Computed values

According to r²SCAN (on a learned potential's structures, which DFT didn't relax again where its forces were small, with any size correction from that potential's own relaxations), La2ThO5 (R-3m, rhombohedral) (ion: O, by: vacancy, directions: 1) has an E_m(V_O) of 0.69 eV.